CrAl in P4/nmm, tetragonal, (001) surface, 11.6 Å thick film; DFT (LDA) (remark: doubtful: it includes the strain energy of another functional's geometry); surface energy 1.42 J/m²
LiZnPO4 in I-4, (100) surface, 11.8 Å film; MACE-MPA-0 (machine-learned potential); surface energy 0.63 J/m²
LaScAl2 in P4/mmm, tetragonal, (110) surface, 12.5 Å thick film; r2SCAN+SOC; surface energy 1.10 J/m²
ordered AlP0.25As0.5Sb0.25 in I-42m, tetragonal, (100) surface, 5.7 Å thick film; SG4; surface energy 0.38 J/m²
TaW4Ir5 in P4/mmm, tetragonal, (110) surface, 7.8 Å thick film; r2SCAN+rVV10; surface energy 4.02 J/m²
roterbärite (CuPdBiSe3), (001) surface, 13.3 Å thick film; r2SCAN+D3(BJ)-ATM; surface energy 0.39 J/m²
BaPtZn3 in Cmc21, orthorhombic, (010) surface, 12.0 Å thick film; DFT-HSE06 (remark: doubtful: it includes the strain energy of another functional's geometry); surface energy 0.52 J/m²
ZrTi2WN2 in Amm2, orthorhombic, (010) surface, 6.9 Å thick film; DFT-PBEsol; surface energy 2.32 J/m²
PtCu6 in R-3, rhombohedral, (10-11) surface, 12.9 Å thick film; DFT-PBEsol; surface energy 1.92 J/m²
carbon nitride imide (HC2N3), (110) surface, 3.9 Å thick film; optB86b-vdW (remark: doubtful: it includes the strain energy of another functional's geometry); surface energy 0.60 J/m²
Zr5Fe4Rh in P4/mmm, (101) surface, 9.3 Å film; DFT-HSE06 (remark: doubtful: it includes the strain energy of another functional's geometry); surface energy 1.81 J/m²
HgGeSe in Pmn21, orthorhombic, (100) surface, 9.7 Å thick film; DFT-r2SCAN; surface energy 0.20 J/m²
Sr2YCu3O6 in P4/mmm, tetragonal, (101) surface, 7.1 Å thick film; DFT-HSE06 (remark: doubtful: it includes the strain energy of another functional's geometry); surface energy 0.84 J/m²
CrRh2 in P-62m, hexagonal, (10-10) surface, 6.1 Å thick film; DFT-r2SCAN (remark: doubtful); surface energy 1.94 J/m²
BaCaPb in P4/nmm, tetragonal, (101) surface, 4.4 Å thick film; DFT-r2SCAN; surface energy 0.51 J/m²
Nb2PtGa3 in P63/mmc, (10-10) surface, 4.5 Å film; DFT-PBEsol; surface energy 1.88 J/m²
half-Heusler TaIrGe, (110) surface, 10.5 Å thick film; PET-MAD-S 1.6 (machine-learned potential); surface energy 2.39 J/m²
IrBiSe in P21/c, monoclinic, (100) surface, 12.7 Å thick film; BEEF-vdW (remark: doubtful: it includes the strain energy of another functional's geometry); surface energy 0.74 J/m²
Nb3WC4 in R-3m, (11-20) surface, 4.7 Å film; DFT-PBEsol; surface energy 3.27 J/m²
Rh2Si in Pnma, (010) surface, 7.8 Å film; DFT-HSE06 (remark: doubtful: it includes the strain energy of another functional's geometry); surface energy 2.21 J/m²
SrScAgTe3 in P21/m, monoclinic, (010) surface, 8.5 Å thick film; DFT-PBEsol; surface energy 0.58 J/m²
PtNi2CuAl2 in P4mm, (110) surface, 8.2 Å film; MACE-MPA-0 (machine-learned potential); surface energy 1.36 J/m²
LaAlSi2 in P-3m1, (11-20) surface, 4.2 Å film; DFT-HSE06 (remark: doubtful: it includes the strain energy of another functional's geometry); surface energy 1.02 J/m²
Ca4Ag2Ga in R-3m, rhombohedral, (10-11) surface, 4.4 Å thick film; r2SCAN+D3(BJ); surface energy 0.81 J/m²